Computed values

* CoNiSe3 in R-3: DFT (PBEsol) (remark: without LO-TO splitting) maximum zone-center phonon frequency (no LO-TO splitting) 262 cm-1
* monoclinic Ag$_{3}$Zn$_{8}$ in C2/m, #12: PET-OMat-S (machine-learned potential) (remark: without LO-TO splitting) maximum zone-center phonon frequency (no LO-TO splitting) 161 cm-1
* B2 WMo in Pm$\bar{3}$m, #221: r2SCAN meta-GGA (remark: without LO-TO splitting) maximum zone-center phonon frequency (no LO-TO splitting) 188 cm-1
* InCuFe2S4 in I-42m: MACE-MPA-0 (machine-learned potential) (remark: without LO-TO splitting) maximum zone-center phonon frequency (no LO-TO splitting) 293 cm-1